Computed values

bare diamond(100), with symmetric dimers (2×1), etch step NF3(g) → F (on 1 C) + NF2 (near the surface, with no covalent bond to it) (NF3 breaking its N-F bond), 1.01 nm² cell by r2SCAN+rVV10 (remark: r2SCAN+rVV10's magnetism here may be an artefact; charges from the smooth valence density) → total Bader charge of the gas-derived atoms at the transition state -0.20 e
Pca2₁ HfO2 with Ba on 6.25% and Nb on 12.5% of the cation sites, zero pressure, one Hf26Nb4Ba2O64 SQS by PBEsol → direction-averaged clamped-strain static permittivity 26.6, static relative permittivity εr along the long axis a at constant strain 23.9, ε22(0), electronic plus ionic, at fixed strain 29.6, static relative permittivity εr along the polar c-axis at constant strain 26.2